First-principles data

C40 CrSi2 (P6222), -2.4% uniaxial strain along [0001]
functional: HSE06
calculated energy band gap: 1.20 eV
experiment: unstrained CrSi2 (P6222): band gap 0.36 eV (single crystal, indirect, optical)

SrMoO4 (P2_1/m)
functional: PBE0
calculated energy band gap: 6.29 eV

SnTaNbO6 (Cm)
functional: r2SCAN
formation energy per atom: -2.58 eV atom⁻¹

La2Pt2O3N (Fmmm)
functional: r2SCAN
calculated energy band gap: 0.00 eV

RbCsMgBrCl3 (I4mm), +3% equibiaxial strain in (001)
functional: PBEsol+D3(BJ)+SOC
atomic volume: 30.2 Å3/atom

Ba4PbTe5 (I4/mmm)
functional: PET-OMat-S (machine-learned potential)
formation energy per atom: -1.50 eV atom⁻¹

NaSiH (P2_1/m)
functional: MS2
remark: doubtful: it includes the strain energy of another functional's geometry
formation energy per atom: -0.09 eV atom⁻¹

RbBeP (P-6m2)
functional: PBEsol
remark: without LO-TO splitting
maximum zone-center phonon frequency (no LO-TO splitting): 596 cm⁻¹

Ni2PbO4 (Fd-3m)
functional: HSE06
remark: doubtful
calculated energy band gap: 0.82 eV

Mg2HgZnS4 (P3m1)
functional: WC
atomic volume: 22.4 Å3/atom

Nb10CoRh (C2/m), -1.5% equibiaxial strain in (100)
functional: HSE06
electronic DOS in a window of about ±0.4 eV centered on the Fermi energy: 0.684 states/eV per atom
total energy per atom referenced to zero strain: 6.804 meV per atom
direction-averaged in-plane stress σip (positive for tension): -4.353 GPa

MgCd3Te4 (P-4m2)
functional: HSE06
atomic volume: 34.9 Å3/atom

Ru6Ge2Si (P-6)
functional: SOGGA
atomic volume: 13.7 Å3/atom

ordered Hg0.4Zn0.6Se0.8Te0.2 (R3m), at p = 2 GPa
functional: PBEsol
remark: without LO-TO splitting
maximum zone-center phonon frequency (no LO-TO splitting): 236 cm⁻¹

AgSO4 (I-4)
functional: PBEsol
electronic DOS in a window of about ±0.2 eV centered on the Fermi energy: 0.618 states/eV per atom

V5Ru (Cmmm), +1.5% equibiaxial strain in (100)
functional: optB88-vdW
electronic DOS in a window of about ±0.2 eV centered on the Fermi energy: 0.977 states/eV per atom